First-principles data

formula & symmetry & system & functional & result \\
\hline
Al$_{4}$TeSe$_{2}$S & No. 156 & +1.5% equibiaxial strain in (0001) & PBE+D3(BJ) & V/N 26 Å³/atom \\
CdP$_{2}$ (cadmium diphosphide) & No. 98 & - & GLLB-SC & average electron effective mass 0.31 m_e \\